wurtzite GaN alloyed with Ca and Hf at 16.7% and 16.7% of the cation sites, respectively, no applied stress, one SQS realization with cell contents Ga32Ca8Hf8N48 by r²SCAN+rVV10 (remark: this method missed its lab check) → basal-plane high-frequency permittivity ε∞,11, 3 ∥ c 5.79, ε∞ parallel to c 5.91
wurtzite GaN with 41.7% Sc on the cation sublattice, (0001) film, -2% biaxial strain, one Ga28Sc20N48 SQS by DFT (r2SCAN) (remark: the same calculation in r2SCAN+rVV10 missed its lab check) → basal-plane high-frequency permittivity ε∞,11, 3 ∥ c 5.75, ε∞ parallel to c 5.94
wurtzite AlN alloyed with Zn and Ti at 8.33% and 8.33% of the cation sites, respectively, (0001) film, +1% biaxial strain, one Al40Zn4Ti4N48 SQS by r²SCAN+rVV10 (remark: this method missed its lab check) → basal-plane high-frequency permittivity ε∞,11, 3 ∥ c 4.73, ε∞ parallel to c 5.11
wurtzite AlN with 33.3% In on the cation sublattice, (0001) film, +3% biaxial strain, one Al32In16N48 SQS by DFT (LDA) (remark: the same calculation in r2SCAN+rVV10 missed its lab check) → basal-plane high-frequency permittivity ε∞,11, 3 ∥ c 5.50, ε∞ parallel to c 5.69
wurtzite Al0.67Sc0.33N with 16.7% Y on the cation sublattice, (0001) film, 0% biaxial strain, one Al24Sc16Y8N48 SQS by DFT (LDA) (remark: the same calculation in r2SCAN+rVV10 missed its lab check) → basal-plane high-frequency permittivity ε∞,11, 3 ∥ c 5.91, ε∞ parallel to c 6.17
wurtzite GaN with 4.17% B on the cation sublattice, (0001) film, +1% biaxial strain, one Ga46B2N48 SQS by DFT (LDA) (remark: the same calculation in r2SCAN+rVV10 missed its lab check) → basal-plane high-frequency permittivity ε∞,11, 3 ∥ c 5.73, ε∞ parallel to c 5.83
wurtzite GaN with Y on 33.3% of the cation sites, (0001) film at +2% biaxial strain, one quasi-random Ga32Y16N48 cell by DFT (r2SCAN) (remark: the same calculation in r2SCAN+rVV10 missed its lab check) → basal-plane high-frequency permittivity ε∞,11, 3 ∥ c 6.10, ε∞ parallel to c 6.07
wurtzite AlN with 33.3% Dy on the cation sublattice, no applied stress, one SQS realization with cell contents Al32Dy16N48 by r²SCAN+rVV10 (remark: this method missed its lab check) → basal-plane high-frequency permittivity ε∞,11, 3 ∥ c 5.27, ε∞ parallel to c 5.35
wurtzite AlN alloyed with Mg and Ti at 4.17% and 4.17% of the cation sites, respectively, no applied stress, one SQS realization with cell contents Al44Mg2Ti2N48 by r²SCAN+rVV10 (remark: this method missed its lab check) → basal-plane high-frequency permittivity ε∞,11, 3 ∥ c 4.36, ε∞ parallel to c 4.60
wurtzite Al0.67Sc0.33N with Mg on 18.8% of the cation sites and compensating vacancies on 6.25% of the N sites, stress-free, one quasi-random Al23Sc16Mg9N45 cell by r²SCAN+rVV10 (remark: this method missed its lab check) → basal-plane high-frequency permittivity ε∞,11, 3 ∥ c 5.01, ε∞ parallel to c 5.41
wurtzite GaN with Ti on 18.8% of the cation sites and compensating vacancies on 6.25% of the cation sites, stress-free, one quasi-random Ga36Ti9N48 cell by DFT-PBEsol (remark: the same calculation in r2SCAN+rVV10 missed its lab check) → basal-plane high-frequency permittivity ε∞,11, 3 ∥ c 6.27, ε∞ parallel to c 6.54
wurtzite AlN alloyed with Mg and V at 8.33% and 4.17% of the cation sites, respectively, no applied stress, one SQS realization with cell contents Al42Mg4V2N48 by hybrid DFT (HSE06) (remark: the same calculation in r2SCAN+rVV10 missed its lab check) → basal-plane high-frequency permittivity ε∞,11, 3 ∥ c 4.37, ε∞ parallel to c 4.56
wurtzite GaN with 33.3% Gd on the cation sublattice, (0001) film, +1% biaxial strain, one Ga32Gd16N48 SQS by DFT (r2SCAN) (remark: the same calculation in r2SCAN+rVV10 missed its lab check) → basal-plane high-frequency permittivity ε∞,11, 3 ∥ c 6.28, ε∞ parallel to c 6.27
wurtzite GaN alloyed with Zn and Ge at 8.33% and 8.33% of the cation sites, respectively, no applied stress, one SQS realization with cell contents Ga40Zn4Ge4N48 by r²SCAN+rVV10 (remark: this method missed its lab check) → basal-plane high-frequency permittivity ε∞,11, 3 ∥ c 5.51, ε∞ parallel to c 5.70
wurtzite GaN alloyed with Mg and Zr at 8.33% and 8.33% of the cation sites, respectively, no applied stress, one SQS realization with cell contents Ga40Mg4Zr4N48 by DFT (LDA) (remark: the same calculation in r2SCAN+rVV10 missed its lab check) → basal-plane high-frequency permittivity ε∞,11, 3 ∥ c 5.94, ε∞ parallel to c 6.14
wurtzite Al0.75Sc0.25N alloyed with Ca and Si at 2.08% and 2.08% of the cation sites, respectively, no applied stress, one SQS realization with cell contents Al34Sc12SiCaN48 by hybrid DFT (HSE06) (remark: the same calculation in r2SCAN+rVV10 missed its lab check) → basal-plane high-frequency permittivity ε∞,11, 3 ∥ c 4.62, ε∞ parallel to c 4.81
hexagonal wurtzite Zn0.67Mg0.33O with 2.08% oxygen deficiency in the form of uncompensated vacancies, no applied stress, one SQS realization with cell contents Zn32Mg16O47 by DFT (LDA) (remark: the same calculation in r2SCAN+rVV10 missed its lab check) → basal-plane high-frequency permittivity ε∞,11, 3 ∥ c 4.09, ε∞ parallel to c 4.18
zirconium-doped wurtzite Zn0.67Mg0.33O (4.17% of the cation sites) with 4.17% compensating cation vacancies, no applied stress, one SQS realization with cell contents Zn28Mg16Zr2O48 by DFT (r2SCAN) (remark: the same calculation in r2SCAN+rVV10 missed its lab check) → basal-plane high-frequency permittivity ε∞,11, 3 ∥ c 3.57, ε∞ parallel to c 3.66
wurtzite AlN with Ca on 8.33% of the cation sites and Sn on 8.33% of the cation sites, stress-free, one quasi-random Al40Ca4Sn4N48 cell by r²SCAN+rVV10 (remark: this method missed its lab check) → basal-plane high-frequency permittivity ε∞,11, 3 ∥ c 4.57, ε∞ parallel to c 4.77
wurtzite GaN alloyed with Ca and Hf at 12.5% and 12.5% of the cation sites, respectively, no applied stress, one SQS realization with cell contents Ga36Ca6Hf6N48 by r²SCAN+rVV10 (remark: this method missed its lab check) → basal-plane high-frequency permittivity ε∞,11, 3 ∥ c 5.72, ε∞ parallel to c 5.89
wurtzite AlN alloyed with Zn and Si at 12.5% and 12.5% of the cation sites, respectively, no applied stress, one SQS realization with cell contents Al36Zn6Si6N48 by DFT (LDA) (remark: the same calculation in r2SCAN+rVV10 missed its lab check) → basal-plane high-frequency permittivity ε∞,11, 3 ∥ c 4.70, ε∞ parallel to c 4.93
wurtzite AlN, (0001) film at -3% biaxial strain by DFT (LDA) (remark: the same calculation in r2SCAN+rVV10 missed its lab check) → basal-plane high-frequency permittivity ε∞,11, 3 ∥ c 4.38, ε∞ parallel to c 4.68
ZnO (wurtzite, P6_3mc), (0001) thin film under +2% biaxial strain by DFT-PBEsol (remark: the same calculation in r2SCAN+rVV10 missed its lab check) → basal-plane high-frequency permittivity ε∞,11, 3 ∥ c 5.32, ε∞ parallel to c 5.27
wurtzite Al0.75Sc0.25N with Y on 8.33% of the cation sites, (0001) film at 0% biaxial strain, one quasi-random Al32Sc12Y4N48 cell by DFT-PBEsol (remark: the same calculation in r2SCAN+rVV10 missed its lab check) → basal-plane high-frequency permittivity ε∞,11, 3 ∥ c 5.49, ε∞ parallel to c 5.74
wurtzite AlN with B on 4.17% of the cation sites, stress-free, one quasi-random Al46B2N48 cell by r²SCAN+rVV10 (remark: this method missed its lab check) → basal-plane high-frequency permittivity ε∞,11, 3 ∥ c 4.23, ε∞ parallel to c 4.42
wurtzite AlN alloyed with Zn and Hf at 8.33% and 8.33% of the cation sites, respectively, no applied stress, one SQS realization with cell contents Al40Zn4Hf4N48 by r²SCAN+rVV10 (remark: this method missed its lab check) → basal-plane high-frequency permittivity ε∞,11, 3 ∥ c 4.61, ε∞ parallel to c 4.89
wurtzite AlN alloyed with Ca and Zr at 16.7% and 16.7% of the cation sites, respectively, (0001) film, +2% biaxial strain, one Al32Ca8Zr8N48 SQS by DFT (r2SCAN) (remark: the same calculation in r2SCAN+rVV10 missed its lab check) → basal-plane high-frequency permittivity ε∞,11, 3 ∥ c 5.11, ε∞ parallel to c 5.27
wurtzite GaN with Si on 18.8% of the cation sites and compensating vacancies on 6.25% of the cation sites, stress-free, one quasi-random Ga36Si9N48 cell by hybrid DFT (HSE06) (remark: the same calculation in r2SCAN+rVV10 missed its lab check) → basal-plane high-frequency permittivity ε∞,11, 3 ∥ c 4.81, ε∞ parallel to c 4.93
wurtzite AlN co-doped with Ca on 4.17% of cation sites and O on 4.17% of anion sites, no applied stress, one SQS realization with cell contents Al46Ca2N46O2 by r²SCAN+rVV10 (remark: this method missed its lab check) → basal-plane high-frequency permittivity ε∞,11, 3 ∥ c 4.20, ε∞ parallel to c 4.39
wurtzite GaN with 8.33% Gd on the cation sublattice, (0001) film, 0% biaxial strain, one Ga44Gd4N48 SQS by DFT (LDA) (remark: the same calculation in r2SCAN+rVV10 missed its lab check) → basal-plane high-frequency permittivity ε∞,11, 3 ∥ c 5.97, ε∞ parallel to c 6.12
wurtzite AlN with 4.17% Sb on the cation sublattice, no applied stress, one SQS realization with cell contents Al46Sb2N48 by DFT (r2SCAN) (remark: the same calculation in r2SCAN+rVV10 missed its lab check) → basal-plane high-frequency permittivity ε∞,11, 3 ∥ c 4.53, ε∞ parallel to c 4.70
wurtzite Al0.75Sc0.25N alloyed with Ca and Zr at 2.08% and 2.08% of the cation sites, respectively, no applied stress, one SQS realization with cell contents Al34Sc12ZrCaN48 by r²SCAN+rVV10 (remark: this method missed its lab check) → basal-plane high-frequency permittivity ε∞,11, 3 ∥ c 4.90, ε∞ parallel to c 5.11